Q: What does r2SCAN on HSE06 geometries give for the Ga<sub>Mg</sub>–V<sub>O</sub> center in periclase (MgO) (charge 0, spin 1/2, about C4v symmetry, nucleus: O with 5 Mg at 2.09 to 2.10 Å and 1 Ga at 2.34 Å, 2.34 Å from the atom with the most spin) (remark: in a test radical the isotropic part was over 25% off the all-electron value)?
A: The isotropic ¹⁷O HFCC is -60.6 MHz and the electron–nuclear dipolar coupling constant T for ¹⁷O (A∥ = A<sub>iso</sub> + 2T) is -6.18 MHz.

Task: estimate the r2SCAN-D4/SMD//B3LYP-D4 result for H<sub>3</sub>O⁺-assisted hydrolysis of In(OH)<sub>2</sub>(H<sub>2</sub>O)–PH<sub>2</sub> (a cluster mimicking InP) at the In–P bond in water (6 more waters included explicitly, 1 mol dm⁻³ etchant, proceeds by hydrolysis) (remark: this method missed its lab check; includes the metal's uptake of water; the metal may hold too few waters).
Answer: ΔG(separated reactants → reactant complex) at 25 °C -53.8 kJ/mol, Gibbs energy at 25 °C of the hydrogen-transfer transition state TS1 with respect to the infinitely separated reactants 18.0 kJ/mol, Gibbs free energy of the intermediate (bond intact, no new ligand other than water on the metal) relative to the separated reactants at 25 °C -34.1 kJ/mol and ΔG of the product complex vs. separated reactants (25 °C) -35.8 kJ/mol